| crystal | space group | case | experiment | theory | remark | result |
|---|---|---|---|---|---|---|
| NY2 | R-3m | - | - | DFT-r2SCAN | - | net moment 0.0 μB/atom |
| Fe7Ge3 | C2/m | - | - | r²SCAN+rVV10 | - | volume 12 Å³/atom |
| stannite-type CdCu2SnTe4 | - | Co interstitial (Co_i) | - | the study of a defect (r²SCAN+rVV10, against HSE06's band edges) | - | defect's formation energy in mid-gap, under the growth that favours it 1.90 eV; interstitial's formation energy in mid-gap, from its element 1.72 eV |
| Ca2Hf3O8 | C2/m | - | - | DFT-r2SCAN | - | net moment 0.0 μB/atom |
| Cd3SiY2 | Pmc2_1 | - | - | DFT-r2SCAN | - | volume 23 Å³/atom |
| Hf9SeW4 | P6_3/mmc | - | - | DFT-r2SCAN | - | elongation of the equilibrium shape 1.28; flatness of the equilibrium shape 1; share of the equilibrium shape on its main form of face 43 %; mean surface energy of the equilibrium shape 2.00 J/m²; formation energy of a 5 nm particle 0.057 eV per atom; sphericity of the equilibrium shape 0.95 |
| Lu2Mo4O15 | P2_1/c | Al interstitial (Al_i) | - | r²SCAN, against HSE06's band edges | - | defect's deepest level, from the nearer band edge 1.60 eV |
| B2CaGe2O8 | P-1 | (110) slab | - | r²SCAN+rVV10 | - | surface energy 1.0 J/m2 |
| IScSi | P-3m1 | - | - | r²SCAN+rVV10 | - | bulk modulus 40 GPa |
| Mo6S4Se4Sm | P1 | - | - | DFT-r2SCAN | - | volume 20 Å³/atom |
| CCaO3 | P-1 | - | CCaO3 (R-3c): formation enthalpy -1206.9 kJ/mol (298 K) | DFT-r2SCAN | - | energy of formation -2.4 eV/atom |
| Fe8Ga | I4/mmm | - | - | r²SCAN+rVV10 | - | surface energy of the lowest termination of the easiest face 2.02 J/m²; work function of the lowest termination of the easiest face 4.69 eV |
| K3Tl(TeO3)2 | P-3 | - | - | DFT-HSE06 | - | computed band gap 4.0 eV |
| AlLa3O6 | Cmc2_1 | - | - | DFT-HSE06 | - | computed least direct gap 5.89 eV; density 5.79 g/cm³; energy above competing phases 20 meV/atom |
| Hf2Sb3Te | Pnnm | (110) slab, slab: large | - | DFT-r2SCAN | - | adsorption energy of F by r2SCAN -1.991 eV |
| Mg2S4SeZn3 | Imm2 | - | - | DFT-r2SCAN | - | bulk modulus 68 GPa |
| MnO6Ti2Zn | R3 | (10-17) slab | - | r²SCAN+U | - | surface energy 0.9 J/m2 |
| AlKTe2 | I4/mcm | - | - | DFT-HSE06 | - | computed band gap 2.4 eV |
| AsRh6Si3Sr | P-6m2 | - | - | DFT-r2SCAN | - | density 8.69 g/cm³; energy above competing phases 60 meV/atom; cohesive energy 5.48 eV/atom; states at Fermi level 0.32 per eV per atom |
| AgCa2Zn | P4/mmm | - | - | r²SCAN+rVV10 | - | bulk modulus 40 GPa |
| C8N32NiSi15 | P1 | - | - | DFT-r2SCAN | the magnetic order is undecided | net moment 0.0 μB/atom |
| Rh31Ta | Pm-3m | - | - | DFT-r2SCAN | - | volume 14 Å³/atom |
| Ba2NiO3PSc | P4/nmm | - | - | DFT-r2SCAN | - | energy of formation -2.6 eV/atom |
| Ru2VGe | Fm-3m | (211) surface | - | DFT-r2SCAN | - | work function 4.3 eV |